rev-vdW-DF2 gives the decomposition of surface-bound CH3C(CH)NH2 to surface-bound CH3C(C)NH2 and hydrogen adatom on Rh(111) (remark: this method missed its lab check) an activation barrier from the adsorbed reactant of 0.41 eV.
HSE06-D3(BJ)//r2SCAN+rVV10 predicts that the reaction O-[C5H13O2Si]* + Ru(EtCp)(dmpd) → O-Ru(EtCp)* + [C5H13O2Si]dmpd (Ru(EtCp)(dmpd) = (2,4-dimethylpentadienyl)(ethylcyclopentadienyl)ruthenium) at a full inhibitor layer of trimethoxy(propyl)silane (bound by Si(nPr)(OMe)3 + H* → SiC5H13O2* + CH4O; 2.8 per nm²), less one molecule per cell, on amorphous SiO2 with 4.1 OH per nm² (1.45 nm² cell) (remark: not checked against measurements; one patch of a glass that a learned potential made; the slab has a lower form) has a reaction energy (from the separated reactants to the adsorbed products) of 2.17 eV.
LAK on r2SCAN geometries predicts that an O atom (bonded to 1 In, 2 Ga and 1 Zn at 1.84 to 2.29 Å) in a-InGaZnO4 (cooling rate 270 K/ps) (quenched structure 1, no defects) (remark: such values missed their lab check; a learned potential made the glass) has a quadrupole coupling C_Q of ¹⁷O of -1.82 MHz.
RPBE//rev-vdW-DF2 gives NO adsorbed on Ni/Si-terminated NiSi(111) (remark: the same calculation in rev-vdW-DF2 missed its lab check on binding energies) a harmonic free energy of adsorption at 10 Pa (200 °C) of -0.62 eV, a harmonic free energy of adsorption at 10 Pa (300 °C) of -0.36 eV and a harmonic free energy of adsorption at 10 Pa (400 °C) of -0.09 eV.
r2SCAN+rVV10 predicts that the etch step (*Si)SiF3 + HF(g) + NH3(g) → *SiH + NH3(g) + SiF4(g) (HF breaking the last Si-Si back bond, with NH3 as the proton's relay; once the site has reacted with 2 HF) on H-Si(110) surface with each top Si atom singly terminated (in-plane cell area of 1.25 nm²) (remark: this method missed its lab check on barriers; may include the relief of strain in an etched pit) has a reverse barrier (from the adsorbed products) of 2.51 eV.
HSE06 gives near-interface V_O, SiO2 on Si-strained Si0.5Ge0.5(001) (2.1 Å from interface 2 on the amorphous SiO2 side, site bound to 2 Si, Fermi energy at the Si0.5Ge0.5 valence band edge, chemical potential from molecular O2) (remark: one site in one model; not checked against measurements) a formation energy (charge 0) of 5.99 eV.
HSE06 gives Nb on Mo's site in free-standing monolayer 2H-MoTe2 (remark: not checked against measurements) a formation energy when neutral (from bcc Nb and bcc Mo) of -0.57 eV.
LAK on r2SCAN geometries gives an In atom (bonded to 6 O; 2.46 Å from the defect) at an O vacancy (charge 0; the missing O was bonded to 1 In and 2 Ga; nearest metals Ga at 1.7 Å, Ga at 1.7 Å, In at 2.5 Å, In at 2.9 Å and Ga at 3.2 Å) in amorphous In-Ga oxide (In:Ga = 1:1) (remark: such values missed their lab check, which had only other elements; a learned potential made the glass) a quadrupole coupling C_Q of ¹¹⁵In of -306 MHz.
r2SCAN+rVV10 gives hexafluorobutadiene adsorbed on bare monoclinic HfO2(-111) (adsorbed without dissociation, 0.76/nm²) (remark: not checked against measurements; at best metastable, as a reacted form is lower in r2SCAN+rVV10) an adsorption energy (negative if bound) of -2.05 eV.
r2SCAN+rVV10 gives the reaction MoF6 → MoF5* + F* at a full inhibitor layer of bis(dimethylamino)dimethylsilane (bound by SiMe2(NMe2)2 → SiC4H12N* + C2H6N*; 1.1 per nm²), less one molecule per cell, on TiN (100), bare (supercell area of 1.78 nm²) (remark: not checked against measurements; a higher saddle may lie on the way) a transition-state energy (relative to the separated reactants) of -4.92 eV, an activation barrier (from the adsorbed state) of 0.93 eV and a shift of the transition-state energy by the inhibitor (inhibited less uninhibited surface, each at its best site) of -0.36 eV.
HSE06 gives C on Si's site next to interstitial H in beta-Si3N4 in P63/m (net spin 1 μB at charge 0 and 0 μB at charge -1, in a metastable form at charge -1) (remark: one charge is never the lowest (negative U); it has rearranged away from the named sites; such values missed their lab check) an emission width at 0 K (hole capture at charge -1) of 0.88 eV.
ωB97M-V//ωB97X-D3(BJ) gives loss of NH⁺ from gaseous HNCO⁺ to leave neutral CO (parent molecule: isocyanic acid) (remark: not checked against measurements; a ground state's spin is unsure) a dissociation energy at 0 K of 5.69 eV.
HSE06 ΔSCF gives an O atom (bonded to 1 Al at 1.74 Å, 1 Zn at 2.04 Å and 1 In at 2.12 Å; 2.7 Å from the defect's centre; 0.7 Å into the amorphous In3GaZn2O8 from the interface) at an O vacancy (charge +2; 2.8 Å into the amorphous In3GaZn2O8 from the interface) in a stack of amorphous In3GaZn2O8 capped with amorphous Al2O3 (remark: atoms' shifts narrowly missed their lab check; one small model of the interface; includes a wider rearrangement of the stack; atoms move off their sites) a core-level O 1s binding-energy shift (relative to the mean line inside the amorphous In3GaZn2O8 without the defect) of 0.22 eV.
ωB97X-D3(BJ) predicts that gaseous IrCp(CO)(NH3)⁺ (doublet, cation of: ammine(carbonyl)(cyclopentadienyl)iridium) has a Hirshfeld charge on the Ir atom of 0.19 e, a Hirshfeld charge on the cyclopentadienyl ligand of 0.35 e, a Hirshfeld charge on the carbonyl ligand of 0.08 e, a Hirshfeld charge on the ammine ligand of 0.38 e, a Hirshfeld spin population on the Ir atom of 0.57 and a Hirshfeld spin population on the cyclopentadienyl ligand of 0.29.
LAK on r2SCAN geometries gives a Ga atom (bonded to 5 O; 2.97 Å from the defect) at an O vacancy (charge 0; the missing O was bonded to 3 Ga; nearest metals Ga at 1.4 Å, Ga at 1.6 Å, Ga at 2.1 Å, Ga at 3.0 Å and Ga at 3.4 Å) in amorphous-phase Ga2O3 (remark: such values missed their lab check; a learned potential made the glass) a quadrupole coupling C_Q of ⁷¹Ga of 15.6 MHz.
r2SCAN+rVV10 predicts that wurtzite Al0.75Sc0.25N alloyed with Zn and Si at 4.17% and 4.17% of the cation sites, respectively (no applied stress, one SQS realization with cell contents Al32Sc12Si2Zn2N48) (remark: not checked against measurements) has a lattice constant a of 3.217 Å and a lattice constant c of 5.005 Å.
PBEsol gives Pca2₁ HfO2 with La on 6.25% and Mo on 3.12% of the cation sites (zero pressure, single Hf29La2MoO64 SQS realization, uniform (no nucleation or domain walls) switching via Pbcm with through-plane O displacement past the cations) (remark: not checked against measurements) a switching barrier of 150.5 meV per formula unit, an energy of the reversed state relative to the start, with the dopants left in place of 4.0 meV per formula unit and a spontaneous polarization (half the charge switched along c) of 68.2 μC/cm².
r²SCAN gives an O atom (neighbours In at 2.09 Å (which has 3 O), In at 2.20 Å (5 O), In at 2.27 Å (6 O), In at 2.31 Å (6 O); 3.32 Å from the defect) at an O vacancy (charge +1; the missing O was bonded to 3 In; nearest metals In at 1.7 Å, In at 2.1 Å, In at 2.7 Å, In at 3.0 Å and In at 3.5 Å) in a-InGaZnO (In:Ga:Zn = 10:1:1) (remark: not checked against measurements; a learned potential made the glass; the structure isn't a minimum in HSE06; this form is never the stable one in HSE06) an isotropic ¹⁷O hyperfine coupling of -34.6 MHz, a principal ¹⁷O hyperfine value (smallest in size) of -22.8 MHz, a principal ¹⁷O hyperfine value (middle in size) of -23.0 MHz and a principal ¹⁷O hyperfine value (largest in size) of -58.0 MHz.
r2SCAN with HSE06 band edges gives the Fe(i) defect in α-GaN (remark: a lower state may be missing) a zero phonon line (hole capture at charge +1) of 1.74 eV, a relaxation energy (hole capture at charge +1) of 0.64 eV, a mean phonon energy (hole capture at charge +1) of 60 meV, a lower bound on the Huang Rhys factor (hole capture at charge +1) of 10.8, a classical barrier to nonradiative capture (hole capture at charge +1) of 0.46 eV and an emission width at 300 K (hole capture at charge +1) of 0.51 eV.
r2SCAN+rVV10 predicts that monoclinic (P21/c) ZrO2 with S on 6.25% of the anion sites (stress-free, Zr32O60S4 cell) (remark: not checked against measurements) has a mean optical permittivity of 5.40.
HSE06 predicts that a Si atom (bonded to 1 H at 1.47 Å and 3 N at 1.69 to 1.79 Å; 1.7 Å from the defect's centre; 3.6 Å into the amorphous Si3N4 from the interface) at an N dangling bond (backed by three Si) (charge -1; 5.1 Å into the amorphous Si3N4 from the interface) in a stack of Si3N4/Si(111) (remark: one small model of the interface) has an intrinsic-atomic-orbital (IAO) charge of Si (ground state) of 1.27 e.
HSE06 on r2SCAN+rVV10 geometries predicts that substitutional N_O defect at the (010) 180° domain wall of Pca2_1 HfO2 (tetragonal mode in antiphase across the wall, in-register polar layers (Pbca-like), -1 charge state, defect position (0.25, 0.25, 0.25) in nonpolar parent cell units, O site of coordination number 4, one defect every 53 Å² of wall, wall motion via oxygen crossing the cation layer) (remark: not checked against measurements; uncorrected for its images' field, which can attract the wall) has a barrier for the wall to step through the defect (easier direction) of 0.960 eV, a barrier for the wall to step through the defect (harder direction) of 0.968 eV, a highest overall climb for the wall to pass the defect (easier direction) of 1.035 eV and a highest overall climb for the wall to pass the defect (harder direction) of 1.046 eV.
r2SCAN+rVV10 predicts that the reaction [C4H9S]* + AlCl3 → Cl* + [C4H9S]AlCl2 at a full inhibitor layer of butanethiol (bound by BuSH → C4H9S* + ½ H2; 5.7 per nm²) on bare Ru(0001) (1.57 nm² cell) has a reacting Al-S distance at the transition state of 3.21 Å, a reacting Al-Cl distance at the transition state of 2.20 Å and a reacting Cl-Ru distance at the transition state of 2.51 Å.
r2SCAN-D4/SMD//B3LYP-D4 gives the wet-etch step in which aqueous OH⁻ breaks the Ge-Si bond of the SiGe cluster model GeF3-SiH3 (3 additional explicit water molecules, 1 M etchant, associative mechanism) (remark: this method missed its lab check; the change with temperature is unreliable; ωB97M-V's barriers for Ge and SiGe are far above those from measured etch rates) a log10 of the Eyring rate per bond in s⁻¹ (80 °C, 1 mol/L of etchant) of -8.1.